Computed values

At the DFT (r2SCAN) level, a Si–H defect pair (Si<sub>Hf</sub>–H<sub>i</sub>) in hafnia (Pca2<sub>1</sub>) (charge -1, C1 symmetry, local vibrational mode: the highest of 6, mainly a stretch of Si-H) shows a share of the mode's kinetic energy (on the defect's H) of 0.97 and a share of the mode's kinetic energy (on the defect's Si) of 0.03.
According to DFT (r2SCAN), an O–H defect pair (O<sub>N</sub>–H<sub>i</sub>) in hexagonal gallium nitride (charge 0, Cs symmetry, local vibrational mode: the 4th highest of 4, in a phonon gap) has a share of the mode's kinetic energy (on the defect's O) of 0.72, a share of the mode's kinetic energy (on a Ga 1.93 Å from the defect's O) of 0.05, a share of the mode's kinetic energy (on a Ga 1.92 Å from the defect's O) of 0.04, a share of the mode's kinetic energy (on the defect's H) of 0.03, a share of the mode's kinetic energy (on a Ga 1.70 Å from the defect's H, the higher in share of 2 such) of 0.02 and a share of the mode's kinetic energy (on a Ga 1.70 Å from the defect's H, the lower in share of 2 such) of 0.02.
At the DFT (r2SCAN) level, a vacancy–H defect pair (V<sub>Hf</sub>–H<sub>i</sub>) in hafnon (hafnium silicate) (charge -1, C1 symmetry, local vibrational mode: the highest of 3 found about its light atoms, mainly a stretch of O-H) (remark: further local modes may be missing) shows a share of the mode's kinetic energy (on the defect's H) of 0.94, a share of the mode's kinetic energy (on an O 0.98 Å from the defect's H) of 0.06 and an angle of the motion from the c axis (for the defect's H) of 85 degrees.
At the DFT (r2SCAN) level, a C–H defect pair (C<sub>Al</sub>–H<sub>i</sub>) in α-aluminum oxide (charge +2, C1 symmetry, local vibrational mode: the 2nd highest of 6) (remark: may depend on the cell's size and k-points) shows a share of the mode's kinetic energy (on the defect's C) of 0.74, a share of the mode's kinetic energy (on an O 1.29 Å from the defect's C, the higher in share of 2 such) of 0.12, a share of the mode's kinetic energy (on an O 1.29 Å from the defect's C, the lower in share of 2 such) of 0.12 and an angle of the motion from the c axis (for the defect's C) of 90 degrees.
At the DFT (r2SCAN) level, a F–vacancy defect pair (F<sub>O</sub>–V<sub>Si</sub>) in α-quartz silica (P3<sub>2</sub>21) (charge 0, C1 symmetry, local vibrational mode: the 2nd highest of 2, mainly a stretch of Si-F, in a phonon gap) shows a share of the mode's kinetic energy (on the defect's F) of 0.50, a share of the mode's kinetic energy (on a Si 1.57 Å from the defect's F) of 0.41 and an angle of the motion from the c axis (for the defect's F) of 69 degrees.
At the DFT (r2SCAN) level, a Si–H defect pair (Si<sub>Ge</sub>–H<sub>i</sub>) in diamond-cubic germanium (Fd-3m) (at the measured lattice, charge -1, C3v symmetry, local vibrational mode: the highest of 3, mainly a stretch of Si-H) (remark: the cell may be too small) shows a share of the mode's kinetic energy (on the defect's H) of 0.98, a share of the mode's kinetic energy (on the defect's Si) of 0.02 and an angle of the motion from a ⟨111⟩ direction (for the defect's H) of 0 degrees.
At the DFT (r2SCAN) level, a C–C defect pair (C<sub>N</sub>–C<sub>Si</sub>) in β-silicon nitride (P6<sub>3</sub>/m) (charge +2, C1 but nearly Cs symmetry, local vibrational mode: the 3rd highest of 3, shared by the defect's C and C, in a phonon gap) (remark: may lie within the host's longitudinal optical band) shows a share of the mode's kinetic energy (on the defect's C with the shorter distance to its nearest N) of 0.54, a share of the mode's kinetic energy (on the defect's C with the longer distance to its nearest N) of 0.14, a share of the mode's kinetic energy (on an N 1.45 Å from the defect's C) of 0.07, a share of the mode's kinetic energy (on an N 1.37 Å from the defect's C, the higher in share of 2 such) of 0.07, a share of the mode's kinetic energy (on an N 1.37 Å from the defect's C, the lower in share of 2 such) of 0.06 and an angle of the motion from the c axis (for the defect's C with the shorter distance to its nearest N) of 90 degrees.
According to DFT (r2SCAN), a P–H defect pair (P<sub>Se</sub>–H<sub>i</sub>) in 2H-tungsten diselenide (2H polytype, at the measured lattice, charge 0, C3v symmetry, local vibrational mode: the highest of 4, mainly a stretch of P-H) has a share of the mode's kinetic energy (on the defect's H) of 0.97, a share of the mode's kinetic energy (on the defect's P) of 0.03 and an angle of the motion from the c axis (for the defect's H) of 0 degrees.
At the DFT (r2SCAN) level, Be on Si's site next to interstitial H in 4H-SiC (P63mc) (4H polytype, charge -1, nearly C3v symmetry, local vibrational mode: the 4th highest of 4, in a phonon gap) shows a share of the mode's kinetic energy (on the defect's H) of 0.11, a share of the mode's kinetic energy (on the defect's Be) of 0.07, a share of the mode's kinetic energy (on a nearby Si) of 0.07, a share of the mode's kinetic energy (on a C 1.79 Å from the defect's Be, the higher in share of 2 such) of 0.07, a share of the mode's kinetic energy (on a C 1.07 Å from the defect's H) of 0.03 and a share of the mode's kinetic energy (on a C 1.80 Å from the defect's Be) of 0.03.
At the DFT (r2SCAN) level, interstitial N next to interstitial N in diamond cubic Si (Fd-3m) (charge 0, C2h symmetry, local vibrational mode: the 7th highest of 8, mostly of atoms other than the defect's N and N) shows a share of the mode's kinetic energy (on a Si 1.73 Å from the defect's N, the 3rd highest in share of 4 such) of 0.05 and a share of the mode's kinetic energy (on a Si 1.73 Å from the defect's N, the 4th highest in share of 4 such) of 0.05.
According to DFT (r2SCAN), C on O's site next to C on O's site in monoclinic ZrO2 (P21/c) (charge +4, at a 3-fold site of O, C1 symmetry, local vibrational mode: the 2nd highest of 3) has a share of the mode's kinetic energy (on the other of the defect's two C) of 0.72, a share of the mode's kinetic energy (on an O 1.37 Å from the defect's C) of 0.14 and a share of the mode's kinetic energy (on an O 1.38 Å from the defect's C) of 0.10.
At the DFT (r2SCAN) level, a Si–H defect pair (Si<sub>In</sub>–H<sub>i</sub>) in bixbyite indium(III) oxide (charge +2, C1 symmetry, local vibrational mode: the 7th highest of 7, mainly a stretch of O-Si) shows a share of the mode's kinetic energy (on an O 1.69 Å from the defect's Si, the higher in share of 2 such) of 0.38, a share of the mode's kinetic energy (on an O 1.69 Å from the defect's Si, the lower in share of 2 such) of 0.22, a share of the mode's kinetic energy (on the defect's Si) of 0.22, a share of the mode's kinetic energy (on an O 1.67 Å from the defect's Si) of 0.07 and an angle of the motion from a ⟨100⟩ direction (for the defect's Si) of 22 degrees.
At the DFT (r2SCAN) level, B at an interstitial site in zincblende Si<sub>0.5</sub>Ge<sub>0.5</sub> (an ordered alloy, charge -1, Cs symmetry, local vibrational mode: the highest of 5 found about its light atoms) (remark: the defect has a further local mode, which wasn't calculated; may depend on the cell's size and k-points) shows a share of the mode's kinetic energy (on the defect's B) of 0.84, a share of the mode's kinetic energy (on a Si 2.06 Å from the defect's B) of 0.07, a share of the mode's kinetic energy (on a Si 2.03 Å from the defect's B, the higher in share of 2 such) of 0.03, a share of the mode's kinetic energy (on a Si 2.03 Å from the defect's B, the lower in share of 2 such) of 0.03, a share of the mode's kinetic energy (on a Ge 2.07 Å from the defect's B) of 0.02 and an angle of the motion from a ⟨100⟩ direction (for the defect's B) of 15 degrees.
According to DFT (r2SCAN), a C–H defect pair (C<sub>O</sub>–H<sub>i</sub>) in beta-gallium(III) oxide (C2/m) (charge -1, at a 3-fold site of O, Cs symmetry, local vibrational mode: the 4th highest of 4, mainly a stretch of Ga-C) (remark: may lie within the host's longitudinal optical band) has a share of the mode's kinetic energy (on the defect's C) of 0.45, a share of the mode's kinetic energy (on the defect's H) of 0.41 and a share of the mode's kinetic energy (on a Ga 1.88 Å from the defect's C) of 0.04.
According to DFT (r2SCAN), a Si–Si defect pair (Si<sub>Ga</sub>–Si<sub>Ga</sub>) in IGZO (P2/m) (Ga and Zn ordered in rows, charge +2, Ci but nearly C2h symmetry, local vibrational mode: the 7th highest of 8) has a share of the mode's kinetic energy (on an O 1.66 Å from the defect's Si, the highest in share of 4 such) of 0.23, a share of the mode's kinetic energy (on an O 1.66 Å from the defect's Si, the 2nd highest in share of 4 such) of 0.19, a share of the mode's kinetic energy (on an O 1.66 Å from the defect's Si, the 3rd highest in share of 4 such) of 0.17, a share of the mode's kinetic energy (on an O 1.66 Å from the defect's Si, the 4th highest in share of 4 such) of 0.14, a share of the mode's kinetic energy (on one of the defect's two Si) of 0.07 and a share of the mode's kinetic energy (on the other of the defect's two Si) of 0.06.
According to DFT (r2SCAN), an O–H defect pair (O<sub>As</sub>–H<sub>i</sub>) in B3 aluminum arsenide (charge 0, Cs symmetry, local vibrational mode: the 3rd highest of 10 found about its light atoms, a bend or wag of H across its bonds to Al and Al) (remark: further local modes may be missing) has a share of the mode's kinetic energy (on the defect's H) of 0.86, a share of the mode's kinetic energy (on the defect's O) of 0.09 and an angle of the motion from a ⟨110⟩ direction (for the defect's H) of 0 degrees.
At the DFT (r2SCAN) level, a N–H defect pair (N<sub>Te</sub>–H<sub>i</sub>) in cubic zinc telluride (charge 0, C3v symmetry, local vibrational mode: the 4th highest of 5) shows a share of the mode's kinetic energy (on the defect's N) of 0.78, a share of the mode's kinetic energy (on the defect's H) of 0.05, a share of the mode's kinetic energy (on a Zn 2.00 Å from the defect's N, the highest in share of 3 such) of 0.05, a share of the mode's kinetic energy (on a Zn 2.00 Å from the defect's N, the 2nd highest in share of 3 such) of 0.05, a share of the mode's kinetic energy (on a Zn 2.00 Å from the defect's N, the 3rd highest in share of 3 such) of 0.05 and an angle of the motion from a ⟨111⟩ direction (for the defect's N) of 0 degrees.
At the DFT (r2SCAN) level, interstitial H next to interstitial H in wurtzite ZnO (P63mc) (charge 0, C3v symmetry, local vibrational mode: the highest of 3, mainly a stretch of H-H) shows a share of the mode's kinetic energy (on the other of the defect's two H) of 0.51, a share of the mode's kinetic energy (on one of the defect's two H) of 0.49 and an angle of the motion from the c axis (for the other of the defect's two H) of 1 degrees.